Simulation summary

We ran HISS on F interstitial in an amorphous In-Ga mixed oxide (In:Ga = 2:1 by moles of metal) (at a site where it rests at charge -1 as a fluoride ion, with F bonded to Ga at 1.98 Å, In at 2.30 Å, Fermi level at the conduction band minimum, against ½F2) (remark: a learned potential made the glass; not checked against measurements; one site in one model) and found that its formation energy (charge -1) is -3.73 eV.
We ran RPBE//rev-vdW-DF2 on CH2CN on Ni/Si-terminated NiSi(111) in the presence of preadsorbed silicon (13.0 × 10¹⁴ atoms/cm²) (1.16 nm² cell) (remark: the same calculation in rev-vdW-DF2 missed its lab check on clean surfaces) and found that its formation energy (against CH4(g), NH3(g) and H2(g)) is 3.18 eV and its change in adsorption energy from the clean surface (positive if weaker) is 0.06 eV.
When CH3C(CH2)(CH3)NH2 adsorbed on Ir(111) is calculated with optB88-vdW//rev-vdW-DF2 (remark: the same calculation in rev-vdW-DF2 missed its lab check), the formation energy (against CH4(g), NH3(g) and H2(g)) is 1.29 eV.
When the neutral vacancy in Ti [P63/mmc, #194] is calculated with optB86b-vdW on r²SCAN geometries (remark: not checked against measurements), the formation energy is 2.18 eV.
We ran rev-vdW-DF2 on adsorbed MoO(C2H5)Cl2 on Mo(110) (remark: this method missed its lab check) and found that its formation energy (against Mo(s), CH4(g), HCl(g), H2O(g) and H2(g)) is -3.31 eV.
When interstitial F in amorphous InGaZnO4 (at a site where it rests at charge -1 as a fluoride ion, with F bonded to Zn at 2.07 Å, Zn at 2.10 Å, Zn at 2.11 Å, Fermi level at the conduction band minimum, against ½F2) is calculated with HISS (remark: a learned potential made the glass; not checked against measurements; one site in one model; includes a lasting rearrangement of the glass), the formation energy (charge -1) is -3.96 eV.
When atomic Co adsorbed on Co/Si-terminated CoSi(100) precovered with 13.7 Si per nm² (1.17 nm² cell) is calculated with rev-vdW-DF2 (remark: this method missed its lab check on clean surfaces), the formation energy (against Co(s)) is -0.36 eV and the change in adsorption energy from the clean surface (positive if weaker) is -1.48 eV.
We ran r²SCAN+rVV10//rev-vdW-DF2 on Cu(111) with adsorbed BHOC(CF3)(CHC(CF3)(O)) (remark: the same calculation in rev-vdW-DF2 missed its lab check) and found that its formation energy (against BH3(g), H2O(g), CH4(g), HF(g) and H2(g)) is 8.37 eV.
We ran DD-PBE0 on Cl_O in amorphous In-Ga-Zn-O (In:Ga:Zn = 2:2:1) (at an O site originally bonded to In at 2.04 Å, In at 2.06 Å, In at 2.07 Å, Fermi level at the conduction band minimum, against ½Cl2 and ½O2) (remark: a learned potential made the glass; not checked against measurements; one site in one model) and found that its formation energy (charge +1) is 3.08 eV and its formation energy (charge -1) is 3.65 eV.
We ran optB88-vdW//rev-vdW-DF2 on the Ru(CH3C(CH)C(CH2)CH3) moiety bound to the (10-11) face of elemental ruthenium (remark: the same calculation in rev-vdW-DF2 missed its lab check) and found that its formation energy (against Ru(s), CH4(g) and H2(g)) is 4.44 eV.
We ran HSE06 on one H substituting for O in amorphous In-Ga-Zn oxide (In:Ga:Zn = 4:2:3) (mean over 3 sites with 3 In around the site, Fermi level at the conduction band minimum, against ½O2 and ½H2) (remark: a learned potential made the glass; not checked against measurements) and found that its formation energy (charge +1) is 2.79 eV.
When Mo(CO)2* on the Mo/N-terminated β-Mo2N(001) surface is calculated with rev-vdW-DF2 (remark: this method missed its lab check; the surface itself rearranges), the formation energy (against Mo(s), CH4(g), H2O(g) and H2(g)) is 2.51 eV.
When adsorbed SiClCH3 on W(110) is calculated with optB88-vdW//rev-vdW-DF2 (remark: the same calculation in rev-vdW-DF2 missed its lab check; some starts fell apart, so it may be short-lived), the formation energy (against CH4(g), SiH4(g), HCl(g) and H2(g)) is -1.83 eV.
We ran rev-vdW-DF2 on CH3C(CH)CH2 adsorbed on N/Ti-terminated TiN(100) (remark: this method missed its lab check) and found that its formation energy (against CH4(g) and H2(g)) is 4.40 eV.
We ran DD-PBE0 on N_O in amorphous In-Ga-Zn-O (In:Ga:Zn = 3:1:1) (at an O site originally bonded to In at 2.09 Å, In at 2.12 Å, In at 2.15 Å, Fermi level at the conduction band minimum, against ½N2 and ½O2) (remark: a learned potential made the glass; not checked against measurements, and a related check on crystals missed; a single hole may be bound too weakly; one site in one model) and found that its formation energy (charge 0) is 4.57 eV.
We ran optB88-vdW//rev-vdW-DF2 on SiN on the mixed aluminum/rhodium-terminated RhAl (110) surface (remark: the same calculation in rev-vdW-DF2 missed its lab check) and found that its formation energy (against NH3(g), SiH4(g) and H2(g)) is -0.12 eV.
When F_O in amorphous In-Ga-Zn-O (In:Ga:Zn = 2:1:1) (at an O site originally bonded to Ga at 1.87 Å, In at 2.05 Å, In at 2.14 Å, Fermi level at the conduction band minimum, against ½F2 and ½O2) is calculated with r2SCAN (remark: a learned potential made the glass; not checked against measurements; one site in one model; includes a lasting rearrangement of the glass), the formation energy (charge -1) is 0.55 eV.
When atomic nitrogen adsorbed on rhodium (111) with nitrogen preadsorbed at 6.0 atoms/nm² (1.01 nm² cell) is calculated with rev-vdW-DF2 (remark: this method missed its lab check on clean surfaces; the layer rearranges into a lower form than its reference), the formation energy (against NH3(g) and H2(g)) is 1.15 eV and the change in adsorption energy from the clean surface (positive if weaker) is 0.80 eV.
When the N-for-O substitution in amorphous In-Ga oxide with 1 In to every 5 Ga (at an O site originally bonded to Ga at 1.83 Å, Ga at 1.95 Å, Ga at 1.95 Å, Fermi level at the conduction band minimum, against ½N2 and ½O2) is calculated with HSE06 (relaxed in HSE06) (remark: a learned potential made the glass; not checked against measurements, and a related check on crystals missed; one site in one model), the formation energy (charge +1) is 5.62 eV, the formation energy (charge 0) is 4.56 eV and the formation energy (charge -1) is 4.03 eV.
When SiHI2 on Si-terminated C54-TiSi2(111) is calculated with r²SCAN+rVV10//rev-vdW-DF2 (remark: the same calculation in rev-vdW-DF2 missed its lab check), the formation energy (against HI(g), SiH4(g) and H2(g)) is -2.45 eV.
We ran HISS on interstitial H near the interfaces of the Hf0.5Zr0.5O2/SiO2/Si(001) structure (2.0 Å into the amorphous Hf0.5Zr0.5O2 from interface 3, the second interface of SiO2 with Hf0.5Zr0.5O2, bonded to 1 O at charge +1, bonded to 1 Hf + 1 Zr at charge -1, Fermi level at the VBM of Si, against H2 molecules) (remark: one site in one model; not checked against measurements) and found that its formation energy (charge +1) is -0.25 eV.
When the N-for-O substitution in amorphous Ga-Zn oxide with 2 Ga to every 1 Zn (at an O site originally bonded to Ga at 1.85 Å, Ga at 2.03 Å, Zn at 2.12 Å, Zn at 2.15 Å, Fermi level at the conduction band minimum, against ½N2 and ½O2) is calculated with r2SCAN (remark: a learned potential made the glass; not checked against measurements, and a related check on crystals missed; one site in one model; includes a lasting rearrangement of the glass), the formation energy (charge +1) is 5.48 eV.
We ran rev-vdW-DF2 on AlHCl adsorbed on Al/Ni-terminated NiAl(110) (remark: this method missed its lab check) and found that its formation energy (against Al(s) and HCl(g)) is -2.08 eV.
When interstitial O in amorphous Ga-Zn oxide (Ga:Zn = 5:1) (at a site where it rests at charge 0 as a peroxide ion, with O bonded to Ga at 1.94 Å, Ga at 2.27 Å, and O bonded to Ga at 1.92 Å, Zn at 2.25 Å, Ga at 2.32 Å, Fermi level at the conduction band minimum, against ½O2) is calculated with HSE06 (remark: a learned potential made the glass; not checked against measurements, and a related check on crystals missed; one site in one model), the formation energy (charge 0) is 1.40 eV and the formation energy (charge -2) is -2.32 eV.
When AlCl3F adsorbed on the Al-terminated Al3Ta(110) surface is calculated with RPBE//rev-vdW-DF2 (remark: the same calculation in rev-vdW-DF2 missed its lab check), the formation energy (against Al(s), HCl(g), HF(g) and H2(g)) is -5.80 eV.
When cyclo[CH(SiCl2)CHCHCHCH] adsorbed on Si-terminated hexagonal MoSi2(10-11) is calculated with rev-vdW-DF2 (remark: this method missed its lab check; some starts fell apart, so it may be short-lived), the formation energy (against HCl(g), SiH4(g), CH4(g) and H2(g)) is 2.34 eV.
When F on O's site in amorphous In-Ga-Zn oxide (In:Ga:Zn = 1:1:2) (at an O site originally bonded to Ga at 1.84 Å, Ga at 1.88 Å, Zn at 1.97 Å, Fermi level at the conduction band minimum, against ½F2 and ½O2) is calculated with r2SCAN (remark: a learned potential made the glass; not checked against measurements; one site in one model; includes a lasting rearrangement of the glass), the formation energy (charge +1) is -0.92 eV.
When a single Si vacancy in the near-interface region of SiO2 on (110)-oriented Si (6.7 Å into the Si from interface 1, at a site bonded to 4 Si, Fermi level at the VBM of Si, against Si) is calculated with HISS (remark: one site in one model; not checked against measurements), the formation energy (charge +1) is 4.19 eV, the formation energy (charge 0) is 4.70 eV and the formation energy (charge -1) is 5.51 eV.
When CH2CNCH2 adsorbed on the Al-terminated RuAl(100) surface is calculated with optB88-vdW//rev-vdW-DF2 (remark: the same calculation in rev-vdW-DF2 missed its lab check), the formation energy (against CH4(g), NH3(g) and H2(g)) is 2.84 eV.
We ran RPBE//rev-vdW-DF2 on CHCCH adsorbed on the Si-terminated TaSi2(10-12) surface (remark: the same calculation in rev-vdW-DF2 missed its lab check; the surface itself rearranges) and found that its formation energy (against CH4(g) and H2(g)) is 4.13 eV.
When an intact N2 molecule in the interstitial space of amorphous In–Ga–Zn oxide (In/Ga/Zn = 4/1/1) (mean over sites beside voids, Fermi level at the conduction band minimum, against N2 gas) is calculated with HSE06 (relaxed in HSE06) (remark: a learned potential made the glass; not checked against measurements; without dispersion), the formation energy (charge 0) is 1.34 eV.
We ran r2SCAN on amorphous indium gallium zinc oxide (In:Ga:Zn = 3:1:2 in atomic ratio) with interstitial fluorine (at a site where it rests at charge -1 as a fluoride ion, with F bonded to In at 2.17 Å, In at 2.26 Å, Fermi level at the conduction band minimum, against ½F2) (remark: a learned potential made the glass; not checked against measurements; one site in one model) and found that its formation energy (charge -1) is -3.61 eV.